DFT results

r2SCAN meta-GGA gives Fe3Pd8 (Cmmm) a density of 10.74 g/cm³, an energy above competing phases of 7 meV/atom, a cohesive energy of 4.41 eV/atom and a states at Fermi level of 0.50 per eV per atom.

r2SCAN meta-GGA gives orthorhombic Ga<sub>3</sub>Au<sub>2</sub>Mg<sub>3</sub> (Cmcm) a density of 7.52 g/cm³, an energy above competing phases of 25 meV/atom, a cohesive energy of 2.91 eV/atom and a states at Fermi level of 0.30 per eV per atom.

HSE06+D3 predicts that monoclinic MnGe<sub>2</sub>Se<sub>4</sub> (C2/m) has a density of 5.00 g/cm³ and an energy above competing phases of 62 meV/atom.

r2SCAN meta-GGA predicts that orthorhombic Hf<sub>3</sub>YN<sub>4</sub> (Cmmm) has a density of 11.58 g/cm³, an energy above competing phases of 40 meV/atom, a cohesive energy of 7.20 eV/atom and a states at Fermi level of 0.26 per eV per atom.

r2SCAN meta-GGA gives monoclinic Zn<sub>2</sub>Si<sub>2</sub>SbAs<sub>3</sub> (C2) a density of 4.84 g/cm³, an energy above competing phases of 32 meV/atom and a cohesive energy of 3.12 eV/atom.

r2SCAN+rVV10 predicts that monoclinic HgCu<sub>2</sub>SiSeS<sub>3</sub> (Cm) has a density of 5.59 g/cm³, an energy above competing phases of 30 meV/atom and a cohesive energy of 3.68 eV/atom.

r2SCAN meta-GGA predicts that orthorhombic RuSc<sub>3</sub>C<sub>4</sub> (Immm) has a density of 5.13 g/cm³, an energy above competing phases of -93 meV/atom, a cohesive energy of 6.69 eV/atom and a states at Fermi level of 0.33 per eV per atom.

r2SCAN+U gives orthorhombic MnCeBa<sub>2</sub>O<sub>5</sub> (Cmc2<sub>1</sub>) a density of 6.11 g/cm³ and an energy above competing phases of 59 meV/atom.

r2SCAN+D4 gives La3C2 (R-3m) a density of 5.69 g/cm³ and a states at Fermi level of 0.419 per eV per atom.

HSE06 hybrid DFT predicts that orthorhombic samarium monoaluminate has a density of 7.18 g/cm³ and an energy above competing phases of -21 meV/atom. Experimentally, it has a density of 7.18 g/cm³ (perovskite).

r2SCAN meta-GGA gives triclinic PtSi<sub>29</sub>N<sub>40</sub> (P1) a density of 3.56 g/cm³, an energy above competing phases of 83 meV/atom and a cohesive energy of 5.91 eV/atom.

r2SCAN meta-GGA predicts that Y2Cu3Ga5 (Ibam) has a density of 6.96 g/cm³, an energy above competing phases of -21 meV/atom, a cohesive energy of 3.95 eV/atom and a states at Fermi level of 0.35 per eV per atom.

r2SCAN meta-GGA predicts that rhombohedral Pb<sub>2</sub>Zr<sub>5</sub>C<sub>3</sub> (R-3m) has a density of 8.59 g/cm³, an energy above competing phases of -1 meV/atom, a cohesive energy of 6.55 eV/atom and a states at Fermi level of 0.29 per eV per atom.

r2SCANh predicts that orthorhombic Pt<sub>15</sub>CoSe<sub>16</sub> (Fmmm) has a density of 10.30 g/cm³.

optB86b-vdW gives rhombohedral Ge<sub>2</sub>Se<sub>3</sub> (R-3m) a density of 5.71 g/cm³, an energy above competing phases of 20 meV/atom and a states at Fermi level of 0.48 per eV per atom.

r2SCAN meta-GGA gives tetragonal AgPt<sub>4</sub>Pd<sub>4</sub> (I4/mmm) a density of 15.86 g/cm³, an energy above competing phases of 31 meV/atom, a cohesive energy of 4.67 eV/atom and a states at Fermi level of 1.41 per eV per atom.